Calculated properties

HfCoAl2 (space group P4/mmm), Ti substituting for Hf, 1 in 8 by DFT-PBEsol (remark: doubtful) → net spin magnetization integrated over the cell 1.867 μ_B
Sb4Te3 (space group No. 12), Mo_Sb (site 4 of 4), 1 in 24 by optB86b-vdW → net spin magnetization integrated over the cell 2.972 μ_B, maximum local spin moment 2.174 μ_B
wurtzite ZnSe (space group No. 186), Ta_Zn, 1 in 24 by DFT-HSE06 → net spin magnetization integrated over the cell 3 μ_B, maximum local spin moment 1.376 μ_B
tetragonal HfO2, Rh_Hf, 1 in 8 by DFT-PBEsol → net spin magnetization integrated over the cell 1 μ_B, maximum local spin moment 0.645 μ_B